Calculated properties

Calculations on SrHgIn2Ge (space group I4mm) (-2.4% biaxial strain in the (110) plane) with hybrid DFT (HSE06) (remark: without LO-TO splitting) yield a highest zone-center phonon of 196 cm⁻¹.
With DFT (r2SCAN), we obtain for NiSn2 (space group I4/mcm) a formation energy of -0.03 eV per atom.
Calculations on orthorhombic AlGaO2Cl2 (space group No. 25) with rVV10 yield a shear modulus (Hill average) of 31.35 GPa, a Young's modulus (Hill average) of 77.63 GPa and a Poisson's ratio (Hill average) of 0.238.
Calculations on rhombohedral ZrSiC2 (space group No. 160) with SCAN+rVV10 yield a volume of 13.3 Å³ per atom.
With optB88-vdW, we obtain for monoclinic Sr6Te4SSe (space group No. 12) (remark: doubtful: it includes the strain energy of another functional's geometry) an energy of mixing from Sr6S5Se and Sr6Te5Se in the C2/m structure of 23.21 meV/atom.
With DFT (PBEsol), we obtain for orthorhombic Ni3Au3Ag2 (space group No. 42) an elastic Debye temperature of 233.2 K.
With DFT (r2SCAN), we obtain for orthorhombic CdSbP (space group No. 24) a density of 5.508 g/cm³, a mean distance to the nearest neighbour of 2.569 Å, a lattice constant a of 4.814 Å, a lattice constant b of 7.551 Å, a lattice constant c of 8.795 Å and a mean distance from the Sb site to its 2 nearest neighbours of 2.537 Å.
Calculations on Sr3Sc2O6 (space group I4/mmm) with DFT (LDA) (remark: doubtful: it includes the strain energy of another functional's geometry) yield a formation energy of -3.49 eV per atom.